Simulation summary

When neutral O(i) in Cu3O12Ti4 [Im-3] (38-site supercell, all Δμ = 0 relative to the elemental phases) is calculated with MACE-MPA-0 (machine-learned potential), the formation energy E_f is 1.5 eV. When the (101) surface of Zr2TiZn3 [P4/mmm] (12.2 Å film) is calculated with DFT (PBEsol), the calculated bandgap is 0.0 eV.